MoSi2 [I4/mmm], H trapped at a vacancy of Mo, H next to 1 Si, including the vacancy's formation, H taken from H2 gas, removed Mo referred to the pure element
functional: PBEsol on rescaled r2SCAN geometries
remark: not checked against measurements; vacancy energies converge slowly with the cell's size in this crystal
solution energy (without zero-point energy): 4.31 eV
solution energy (with zero-point energy from r2SCAN): 4.36 eV

ZrN [Fm-3m], Br trapped at a vacancy of N, Br next to 6 Zr and 12 N, including the vacancy's formation, Br taken from HBr with release of H2, removed N referred to the pure element
functional: RPBE on rescaled r2SCAN geometries
remark: not checked against measurements
solution energy (without zero-point energy): 6.50 eV
solution energy (with zero-point energy from r2SCAN): 6.52 eV

HfC [Fm-3m], Ag on Hf's site
functional: PBEsol on r2SCAN geometries
remark: not checked against measurements
solution energy (against bulk Ag and bulk Hf): 7.51 eV

tungsten carbide [P-6m2], Cr at the W position, rich limits set by the pure elements or spontaneous vacancies, ignoring other compounds
functional: RPBE on r2SCAN geometries
remark: not checked against measurements
solution energy (W-rich, Cr from bulk Cr): 0.72 eV
solution energy (C-rich, Cr from bulk Cr): 0.32 eV

titanium carbide [Fm-3m], In at the Ti position, rich limits set by the pure elements or spontaneous vacancies, ignoring other compounds
functional: RPBE on r2SCAN geometries
remark: not checked against measurements
solution energy (Ti-rich, In from bulk In): 5.61 eV
solution energy (C-rich, In from bulk In): 5.11 eV

NbC [Fm-3m], O trapped at a vacancy of C, O next to 6 Nb, including the vacancy's formation, O taken from H2O with release of H2, removed C referred to the pure element
functional: r2SCAN+rVV10 on rescaled r2SCAN geometries
remark: not checked against measurements; the defect's cell may have distorted, which slightly raises its energy
solution energy (without zero-point energy): -0.62 eV
solution energy (with zero-point energy from r2SCAN): -0.87 eV

molybdenum phosphide [P-6m2], Rh at the Mo position, rich limits set by the pure elements or spontaneous vacancies, ignoring other compounds
functional: optB86b-vdW on r2SCAN geometries
remark: not checked against measurements
solution energy (Mo-rich, Rh from bulk Rh): 1.15 eV
solution energy (P-rich, Rh from bulk Rh): -0.22 eV

one Ag interstitial in porous carbon-doped oxide (SiCOH) with a methyl-to-Si ratio of 2/3, charge +1, Fermi level at mid-gap, mean over cells' lowest sites
functional: PBEsol on r2SCAN geometries
remark: not checked against measurements; the glass is a bond-switching model
solution energy (against bulk Ag): 2.36 eV
solution energy (against a free Ag atom): -0.73 eV

interstitial Ti in amorphous Si3N4, charge 0, mean over cells' lowest sites
functional: PBEsol on r2SCAN geometries
remark: not checked against measurements; a learned potential made the glass; the guest binds to a flaw of the glass in some cells; the glass settled further in some cells
solution energy (against bulk Ti): -0.17 eV
solution energy (against a free Ti atom): -5.99 eV

palladium silicide [P-62m], Ti at the Pd position, the lowest of the inequivalent sites, rich limits set by the pure elements or spontaneous vacancies, ignoring other compounds
functional: optB86b-vdW on r2SCAN geometries
remark: not checked against measurements
solution energy (Pd-rich, Ti from bulk Ti): 0.13 eV
solution energy (Si-rich, Ti from bulk Ti): -0.88 eV

tantalum nitride [P-62m], W at the Ta position, the lowest of the inequivalent sites
functional: PBEsol on r2SCAN geometries
remark: not checked against measurements; may not be converged with the cell's size
solution energy (against bulk W and bulk Ta): 1.84 eV

IrO2 [P42/mnm], interstitial Cl, most stable site, Cl taken from Cl2 gas
functional: PBEsol on rescaled r2SCAN geometries
remark: not checked against measurements
solution energy (without zero-point energy): 6.02 eV
solution energy (with zero-point energy from r2SCAN): 6.07 eV